Computed values

- RbTiTe2 (R-3m): DFT (PBEsol) formation energy -0.81 eV/atom
- HgCdTe2 (I-42d), temperature: 300: r2SCAN+rVV10 lattice thermal conductivity along c at 300 K by the Boltzmann equation in r2SCAN 0.66 W/(m K)
- PbCe2ThGe4O16 (P1): r2SCAN meta-GGA formation energy -2.38 eV/atom
- Zr7AgGa2(115) surface (P4/mmm): r2SCAN meta-GGA surface energy 1.72 J/m2
- orthorhombic ZnGeN2 (Pna21): r2SCAN meta-GGA bulk modulus 186 GPa
- Mg23OsMo8O48 (R3): HSE06 hybrid DFT calculated band gap with spin-orbit coupling 1.33 eV, density 4.53 g/cm³, energy above competing phases 86 meV/atom
- Mg3ZnO3(OH)F (P-3m1): HSE06+D3 calculated band gap 2.14 eV
- chalcopyrite CuAlS2: HSE06 hybrid DFT calculated band gap 3.16 eV; vs measured: band gap 3.5 eV (chalcopyrite, 298 K)